{"formula": "stibioclaudetite (SbAsO3)", "xc": "r2SCAN, on the structure from r2SCAN+rVV10, of the electrons alone, at long wavelengths", "refractive index in r2SCAN": 2.069, "birefringence in r2SCAN": 0.212}